ZrxCr1−xO2 (x = 0.875) in P21/c, random-alloy phase; r2SCAN; mean nearest neighbour distances (Zr–O) 2.15 Å; mean nearest neighbour distances (Cr–O) 2.05 Å
NiMnxCu1−xF6 (x = 0.75) in R-3, random-alloy phase; r²SCAN+U; mean nearest neighbour distances (Mn–F) 1.82 Å; mean nearest neighbour distances (Cu–F) 1.88 Å
ZnV1.5Rh0.5O4 in I41/a, random alloy; r²SCAN+U; mean nearest neighbour distances (V–O) 2.02 Å; mean nearest neighbour distances (Rh–O) 2.05 Å
Cu2CdSnTeS3 in I-42m, random-alloy phase; r²SCAN+rVV10; mean nearest neighbour distances (Cu–Te) 2.57 Å; mean nearest neighbour distances (Cu–S) 2.31 Å; mean nearest neighbour distances (Cd–Te) 2.78 Å; mean nearest neighbour distances (Cd–S) 2.55 Å; mean nearest neighbour distances (Sn–Te) 2.73 Å; mean nearest neighbour distances (Sn–S) 2.46 Å
GaxB1−xN (x = 0.867) in P63mc, random-alloy phase; r2SCAN; mean nearest neighbour distances (Ga–N) 1.94 Å; mean nearest neighbour distances (B–N) 1.69 Å
NixMn1−xWO4 (x = 0.75) in P2/c, random-alloy phase; r²SCAN+U; mean nearest neighbour distances (Ni–O) 2.07 Å; mean nearest neighbour distances (Mn–O) 2.14 Å
ZrxRu1−xO2 (x = 0.875) in P21/c, random-alloy phase; r2SCAN; mean nearest neighbour distances (Zr–O) 2.16 Å; mean nearest neighbour distances (Ru–O) 2.16 Å
TaxHf1−xB2 (x = 0.25) in P6/mmm, random-alloy phase; r2SCAN; mean nearest neighbour distances (Ta–B) 2.48 Å; mean nearest neighbour distances (Hf–B) 2.49 Å
(FexPd1−x)2MnAl (x = 0.25) in I4/mmm, random-alloy phase; r2SCAN; mean nearest neighbour distances (Fe–Fe) 2.96 Å; mean nearest neighbour distances (Fe–Pd) 3.07 Å; mean nearest neighbour distances (Fe–Mn) 2.59 Å; mean nearest neighbour distances (Fe–Al) 2.61 Å; mean nearest neighbour distances (Pd–Pd) 3.04 Å; mean nearest neighbour distances (Pd–Mn) 2.66 Å
LuV0.25As0.75O4 in I41/amd, random alloy; r2SCAN; mean nearest neighbour distances (V–O) 1.71 Å; mean nearest neighbour distances (As–O) 1.69 Å
Cu2ZnGe0.625Sn0.375S4 in I-42m, random-alloy phase; r2SCAN; mean nearest neighbour distances (Ge–S) 2.27 Å; mean nearest neighbour distances (Sn–S) 2.43 Å
In2.5Ga4.5Te10 in R32, random-alloy phase; r²SCAN+rVV10; mean nearest neighbour distances (In–Ga) 2.62 Å; mean nearest neighbour distances (In–Te) 2.81 Å; mean nearest neighbour distances (Ga–Te) 2.65 Å
(BixCr1−x)2Te3 (x = 0.9585) in R-3m, random-alloy phase; r²SCAN+rVV10; mean nearest neighbour distances (Bi–Te) 3.16 Å; mean nearest neighbour distances (Cr–Te) 2.83 Å
(AlxSc1−x)2O3 (x = 0.625) in R-3c, random-alloy phase; r2SCAN; mean nearest neighbour distances (Al–O) 1.95 Å; mean nearest neighbour distances (Sc–O) 2.09 Å
(GdxLa1−x)2CuO4 (x = 0.875) in I4/mmm, random-alloy phase; r2SCAN; mean nearest neighbour distances (Gd–O) 2.28 Å; mean nearest neighbour distances (La–O) 2.36 Å
ScxZr1−xAu3 (x = 0.25) in Pmmn, random-alloy phase; r2SCAN; mean nearest neighbour distances (Sc–Au) 2.95 Å; mean nearest neighbour distances (Zr–Au) 2.95 Å
Al3.5Fe0.5C3 in R-3m, random-alloy phase; r2SCAN; mean nearest neighbour distances (Al–C) 2.05 Å; mean nearest neighbour distances (Fe–C) 2.07 Å
BexZn1−xSiN2 (x = 0.25) in Pna21, random-alloy phase; r2SCAN; mean nearest neighbour distances (Be–N) 1.85 Å; mean nearest neighbour distances (Zn–N) 2.02 Å
AgxCu1−xAlO2 (x = 0.633) in R-3m, random-alloy phase; r2SCAN; mean nearest neighbour distances (Ag–O) 2.08 Å; mean nearest neighbour distances (Cu–O) 1.92 Å
Hf0.875Cr0.125O2 in P21/c, random alloy; r2SCAN; mean nearest neighbour distances (Hf–O) 2.15 Å; mean nearest neighbour distances (Cr–O) 2.11 Å
Fe0.75Co0.25Si in P213, random alloy; r2SCAN; mean nearest neighbour distances (Fe–Fe) 2.71 Å; mean nearest neighbour distances (Fe–Co) 2.72 Å; mean nearest neighbour distances (Fe–Si) 2.38 Å; mean nearest neighbour distances (Co–Co) 2.70 Å; mean nearest neighbour distances (Co–Si) 2.37 Å
Ge2.222Si0.778N4 in P63/m, random alloy; r2SCAN; mean nearest neighbour distances (Ge–N) 1.83 Å; mean nearest neighbour distances (Si–N) 1.74 Å
ScNbxTa1−xO4 (x = 0.9) in P2/c, random-alloy phase; r2SCAN; mean nearest neighbour distances (Nb–O) 2.01 Å; mean nearest neighbour distances (Ta–O) 2.00 Å
(MgxMn1−x)2Si (x = 0.738) in Fm-3m, random-alloy phase; r2SCAN; mean nearest neighbour distances (Mg–Si) 2.71 Å; mean nearest neighbour distances (Mn–Si) 2.65 Å